First-principles data

Within transition-state theory on rev-vdW-DF2//r2SCAN+rVV10, the reaction O-H* + SnBr4 → O-SnBr3* + HBr (first ligand exchange) on (101) surface of α-cristobalite SiO₂ with 4.9 Q³ silanols per nm² (in-plane supercell area of 1.63 nm²) (remark: r2SCAN+rVV10 missed its lab check on barriers; the products lie above the transition state) is found to have a log10 of the pseudo-first-order rate constant (s⁻¹) for reaction of a free site with the gas at 1 Torr and 100 °C of -4.4, a log10 of the pseudo-first-order rate constant (s⁻¹) for reaction of a free site with the gas at 1 Torr and 200 °C of -3.7, a log10 of the pseudo-first-order rate constant (s⁻¹) for reaction of a free site with the gas at 1 Torr and 300 °C of -3.3, a log10 of the pseudo-first-order rate constant (s⁻¹) for reaction of a free site with the gas at 1 Torr and 400 °C of -2.9, a lg(k/s⁻¹) for passage over the barrier from the adsorbed state at 100 °C of 2.4 and a lg(k/s⁻¹) for passage over the barrier from the adsorbed state at 200 °C of 4.3.
Within transition-state theory on rev-vdW-DF2//r2SCAN+rVV10, the reaction Si2H6(g) + H* → Si2H5* + H2(g) (exchange with a surface group; the molecule's Si atom gives one of its own H atoms to the leaving group, and takes the surface's) at a surface Ge atom on hydrogen-terminated Ge(110) surface (A = 1.36 nm² per surface cell) (remark: not checked against measurements) is found to have a log10 of the gas-surface reaction rate in s⁻¹ per free site at a reactant gas pressure of 1 Torr and 300 °C of -12.0, a log10 of the gas-surface reaction rate in s⁻¹ per free site at a reactant gas pressure of 1 Torr and 400 °C of -9.6, a log10 of the gas-surface reaction rate in s⁻¹ per free site at a reactant gas pressure of 1 Torr and 500 °C of -7.8, a common logarithm of the rate constant in s⁻¹ for the adsorbed reactant to cross the barrier at 300 °C of -3.8, a common logarithm of the rate constant in s⁻¹ for the adsorbed reactant to cross the barrier at 400 °C of -1.3 and a common logarithm of the rate constant in s⁻¹ for the adsorbed reactant to cross the barrier at 500 °C of 0.6.
Within transition-state theory on RPBE//r2SCAN+rVV10, the reaction GeH3SiH3(g) + H* → SiH3* + GeH4(g) (exchange with a surface group; the molecule's Si atom gives one of its own H atoms to the leaving group, and takes the surface's) at a surface Si atom on H-covered Si(111) (1.15 nm² cell) (remark: not checked against measurements) is found to have a log10 of the pseudo-first-order rate constant (s⁻¹) for reaction of a free site with the gas at 1 Torr and 400 °C of -13.2, a log10 of the pseudo-first-order rate constant (s⁻¹) for reaction of a free site with the gas at 1 Torr and 600 °C of -9.6, a log10 of the pseudo-first-order rate constant (s⁻¹) for reaction of a free site with the gas at 1 Torr and 800 °C of -7.3 and a log10 of the pseudo-first-order rate constant (s⁻¹) for reaction of a free site with the gas at 1 Torr and 1000 °C of -5.6.
The ligand transfer F* + B(CH3)3 → CH3* + BF(CH3)2, which hands CH3 to a top Zr atom (originally bonded to 5 F and 3 O) on fluorinated (1̄11) surface of monoclinic ZrO₂ with 18.0 F atoms per nm² (surface area of 1.33 nm² per cell) was studied in transition-state theory on HSE06-D3(BJ)//r2SCAN+rVV10 (remark: r2SCAN+rVV10 missed its lab check on barriers; the starting site has a lower form; the surface is metastable, as it has a lower form), where its log10 of the rate of passing over the activation barrier in s⁻¹ per available site, gas reactant at 1 Torr, 150 °C equals -11.6, its log10 of the rate of passing over the activation barrier in s⁻¹ per available site, gas reactant at 1 Torr, 250 °C equals -9.5, its log10 of the rate of passing over the activation barrier in s⁻¹ per available site, gas reactant at 1 Torr, 350 °C equals -8.0, its lg(k/s⁻¹) at 150 °C, reactant already adsorbed equals -5.3, its lg(k/s⁻¹) at 250 °C, reactant already adsorbed equals -2.4 and its lg(k/s⁻¹) at 350 °C, reactant already adsorbed equals -0.4.